r2SCAN with HSE06 band edges predicts that substitutional Co on the Cu site in CaCuAs in P6_3/mmc (in the growth environment that most promotes this defect) (remark: further charges may be stable) has an E_form (EF at midgap) of 0.53 eV.
r2SCAN+U predicts that the (1 0 0) facet of SmVO3 in Pnma (top layer 2 O, then Sm, from the bulk band edges) (remark: 4f levels left out) has a valence band maximum below the vacuum level of 4.4 eV.
DFT (r2SCAN) gives YAG (YAG) in Ia-3d a minimum Al–O interatomic distance of 1.77 Å and a minimum Y–O interatomic distance of 2.31 Å.
DFT (r2SCAN) predicts that the (1 1 0) facet of Ni2AlO4 in Fd-3m (top layer NiO2, then NiAlO2 and, on the other side, top layer NiAlO2, then NiO2) has an averaged surface energy E_surf of 1.83 J m-2 and an average isotropic surface stress (positive = tensile) of 0.3 N/m.
r2SCAN with HSE06 band edges predicts that substitutional Co on the Cu site in BaCu2GeS4 in P3_121 (in the growth environment that most promotes this defect) (remark: further charges may be stable) has an E_form (EF at midgap) of 0.58 eV.
DFT (r2SCAN) gives a random alloy of Ga1.5Ag0.5O3 in C2/m (remark: The cell didn't keep the structure that is given, since its atoms moved up to 0.9 Å from their sites, so its values are those of a distorted form) a mean bond length dav(Ga–O) of 1.95 Å and a mean bond length dav(Ag–O) of 2.15 Å.
r2SCAN with HSE06 band edges predicts that a S-site vacancy in KNbS2 in P6_3/mmc has a no. of unpaired e⁻ (charge 0) of 0.00 and a no. of unpaired e⁻ (charge -1) of 1.
r2SCAN+rVV10 with HSE06 band edges gives Sb2Se3 in C2/m a p-type pinning energy E_pin(p) − E_VBM of -0.14 eV and an n-type Fermi-level limit below the conduction band edge of 0.17 eV.
hybrid DFT (HSE06) gives substitutional Nb on the Hf site neighboring substitutional Sn on the Hf site in monoclinic hafnium oxide in P2_1/c a net spin moment at charge +1 of 0 μB, a net spin moment at charge 0 of 1 μB, a net spin moment at charge -2 of 1 μB and a net spin moment at charge -3 of 2 μB.
r2SCAN+rVV10 gives the (001) surface of PbCl2-type BaBrCl in Pnma (ending in Cl over Ba, from the bulk band edges) a valence band maximum below the vacuum level of 6.5 eV.
DFT (r2SCAN) gives a self-trapped electron in half-Heusler ScAuSn in F-43m (remark: no self-trapped carrier was found) a self-trapping energy of 0.00 eV.
DFT (r2SCAN) predicts that the (100) surface of Bi2MgO6 in P42/mnm (ending in 3 O over Bi2Mg) has a mean tensile surface stress (τ11 + τ22)/2 of 1.1 N/m.